Simulation summary

ScZr4Te2Se6 (C2/m, No. 12) by r²SCAN => modulus of rigidity 34 GPa, elastic modulus 84 GPa
LiCa7V8O16 (C2/m, No. 12) by HSE => largest atom-resolved magnetic moment 2.22 μ_B, magnetization 0.00 T, FM stabilisation energy against the most favourable competing order -130 meV per magnetic atom
ZnGeTeO6 (0001) surface (P312, No. 149) by r²SCAN (remark: may be polar) => surface formation energy 1.84 J/m^2
BiGeTe3 (P-31m) by HSEsol => calculated minimum direct band gap 0.78 eV, calculated SOC-corrected band gap 0.10 eV, ρ 6.61 g cm⁻³, signed distance to the hull of all other phases (positive above) -21 meV per atom